F- and NH-terminated amorphous Si3N4 (4.3 and 4.3 per nm², respectively), surface N atom (bonded to H and 3 Si; donating an H bond to O; 1.3 Å below the adsorbate-free surface's top heavy atom) beside reacted acetic acid (split into C2H3O2 (on Si) and H (on N)), coverage = 0.86/nm2 by r²SCAN on r²SCAN+rVV10 geometries (remark: one small patch, and a learned potential made the glass; the surface is metastable, as it has a lower form; other products may be lower) => Bader charge of N (ground state) -2.07 e, Bader charge of N (with the core hole, counting its charge) -1.65 e